Computed values

- ordered Hf0.5Zr0.5O2 in #7, C_{O}, polar orthorhombic phase, Hf and Zr in alternate (001) planes, charge +1, spin 1/2, on the O site with 2 Hf and 2 Zr at a mean 2.19 Å, about C1 symmetry, nucleus: O with 2 Zr at 2.04 to 2.27 Å and 1 Hf at 2.08 Å, 2.57 Å from the atom with the most spin: HSE06 (remark: this charge is never the stable one) net p spin on the atom (in its PAW sphere) 0.028 electrons
- amorphous 1:1:4 indium-gallium-zinc oxide, Zn atom (bonded to 4 O at 1.95 to 2.04 Å), non-defective cell, melt-quench realization 3: r²SCAN with semicore states (remark: such values missed their lab check; a learned potential made the glass) quadrupole coupling C_Q of ⁶⁷Zn -18.2 MHz
- the reaction Al(CH3)(Cp)* → Al(CH3)* + (Cp)* on Al/Ir-terminated IrAl(110): harmonic transition-state theory on optB88-vdW//rev-vdW-DF2 (remark: the same calculation in rev-vdW-DF2 missed its lab check on barriers) log10 of the forward rate constant in s⁻¹ (200 °C) 9.6, log10 of the forward rate constant in s⁻¹ (300 °C) 10.3, log10 of the forward rate constant in s⁻¹ (400 °C) 10.7, log10 of the backward rate constant in s⁻¹ (300 °C, per site at unit coverages) 9.2
- BBB(ads) → B2(ads) + B(ads) on the Mo(110) surface: optB88-vdW//rev-vdW-DF2 (remark: the same calculation in rev-vdW-DF2 missed its lab check; a much lower path may exist) activation barrier from the adsorbed reactant 1.27 eV
- amorphous 2:1:1 indium-gallium-zinc oxide, O atom (bonded to 1 In and 2 Ga; 2.91 Å from the defect) at interstitial H (charge -1; as H on metal; nearest metals In at 1.9 Å, In at 2.0 Å, Ga at 3.2 Å, Ga at 3.3 Å and In at 3.3 Å): r2SCAN (remark: not checked against measurements; a learned potential made the glass; usually not the lowest form at this charge; without the cell's charged background, about 0.2 eV higher per unit of positive charge; with the core hole its sign may differ) initial-state O 1s binding-energy shift (relative to its element's mean in the defect-free film) -0.15 eV, initial-state O 1s binding-energy shift (relative to the same atom without the defect) 0.07 eV
- gas-phase reaction Sn(NMe2)2 → SnH(NMe2) + MeN=CH2: PBE0-D3(BJ) (remark: not checked against measurements) reaction enthalpy at 298 K 134.6 kJ/mol, reaction entropy at 298 K and 1 bar 170 J/(mol K)
- non-crystalline Ga2O3, O atom (bonded to 3 Ga; 2.86 Å from the defect) at interstitial H (charge -1; as H on metal; nearest metals Ga at 1.5 Å, Ga at 2.9 Å, Ga at 2.9 Å, Ga at 3.0 Å and Ga at 3.3 Å): r2SCAN (remark: not checked against measurements; a learned potential made the glass; usually not the lowest form at this charge; without the cell's charged background, about 0.2 eV higher per unit of positive charge; with the core hole its sign may differ) initial-state O 1s binding-energy shift (relative to its element's mean in the defect-free film) -0.32 eV, initial-state O 1s binding-energy shift (relative to the same atom without the defect) -0.35 eV
- 2H-MoS2, K_{Mo}: HSE06 (remark: a lower state may be missing) lowest stable charge -2 e
- [In(C7H5O3)(OH)(H2O)4]⁺(aq), octahedral, singlet, ligand bound by 1 carboxyl O, protonated at phenolic O; ligand, in any protonation state: salicylate: B3LYP-D4/C-PCM with no outer waters O-H bond length of the most positive H 0.973 Å, zero-point energy 575.8 kJ/mol, coordination number of In 6
- Y/Ta co-doped tetragonal HfO2 (P42/nmc) with 6.25% Y and 6.25% Ta on the cation sites, zero stress, one Hf28Y2Ta2O64 special quasirandom structure (SQS): r2SCAN (remark: not checked against measurements; the tetragonal cell is distorted, and is tetragonal only on average) shortest edge of the pseudocubic cell 5.081 Å, middle edge of the pseudocubic cell 5.084 Å, longest edge of the pseudocubic cell 5.213 Å
- gas-phase dissociative ionization e⁻ + Hf(NMe2)3(OEt) → Hf(NMe2)2(OEt)⁺ + NMe2 + 2 e⁻: PBE0-D3(BJ)//ωB97X-D3(BJ) (remark: not checked against measurements) thermochemical threshold energy at 0 K 9.32 eV
- the gas-phase dissociation Al(tBu) → Al + tBu: PBE0-D3(BJ)//ωB97X-D3(BJ) (remark: not checked against measurements) bond dissociation energy at 0 K 2.29 eV
- non-crystalline In2O3, In atom (bonded to 4 O; 3.83 Å from the defect) at interstitial H (charge -1; as H on metal; nearest metals In at 1.8 Å, In at 2.0 Å, In at 2.5 Å, In at 3.3 Å and In at 3.7 Å): r2SCAN (remark: not checked against measurements; a learned potential made the glass; usually not the lowest form at this charge; without the cell's charged background, about 0.2 eV higher per unit of positive charge; with the core hole its sign may differ) initial-state In 1s binding-energy shift (relative to its element's mean in the defect-free film) 0.06 eV, initial-state In 1s binding-energy shift (relative to the same atom without the defect) -0.06 eV
- gaseous bis(acetylacetonato)tin (Sn(acac)2), C atom (bonded to 3 H and C; one of 4 alike), molecule in isolation: r²SCAN ΔSCF on r²SCAN+rVV10 geometries core-level C 1s binding energy (from the vacuum level, calibrated to one measured line) 290.55 eV, core-level C 1s binding-energy shift (relative to C bonded to 4 H in gaseous CH4) -0.29 eV, initial-state part of the C 1s shift (relative to C bonded to 4 H in gaseous CH4) 0.56 eV, final-state (screening) part of the C 1s shift (relative to C bonded to 4 H in gaseous CH4) -0.85 eV
- a single P adatom on bare InP(110): transition-state theory on HSE06//r²SCAN+rVV10 with r²SCAN+rVV10's prefactor (remark: the same calculation in r2SCAN+rVV10 missed its lab check on barriers) rate per path of hopping in the second easiest direction (25 °C) 0.0015 s⁻¹, rate per path of hopping in the second easiest direction (100 °C) 2.3 s⁻¹, rate per path of hopping in the second easiest direction (250 °C) 9800 s⁻¹, rate per path of hopping in the second easiest direction (400 °C) 1e+06 s⁻¹
- the aqueous conversion of [SnF(OH)4(H2O)]⁻ (octahedral, singlet) to [SnF(OH)4]⁻ (trigonal bipyramidal, singlet), balanced by liquid water: PBE0-D3(BJ)/SMD//B3LYP-D4 with no outer waters (remark: not checked against measurements) standard Gibbs energy change at 25 °C -7.3 kJ/mol